DFT results

S diffusion along the Σ5 (210)[001] symmetric tilt grain boundary in fcc Rh
functional: DFT-r2SCAN
remark: this method missed its lab check
segregation energy from its most stable site in bulk Rh (negative if bound): -1.80 eV

Ar diffusion along the Rh(111)/Ti-terminated TiN(111) coincidence interface, matched at 16:13 surface cells, rotated by 13.9°, TiN strained by -0.4% and -0.4%
functional: DFT-PBEsol
remark: the same calculation in r2SCAN missed its lab check; an idealized interface
segregation energy from its most stable site in bulk Rh (negative if bound): -0.75 eV

diffusion of Se along the Rh(111)–α-Al<sub>2</sub>O<sub>3</sub>(0001) coincidence boundary, Al<sub>2</sub>O<sub>3</sub> being Al-terminated, matched at 3:1 surface cells, rotated by 30°, Al2O3 strained by -2.2% and -2.2%
functional: DFT-r2SCAN
remark: this method missed its lab check; an idealized interface; the cell's two interfaces act on each other across the thin layer
segregation energy from its most stable site in bulk Rh (negative if bound): -0.94 eV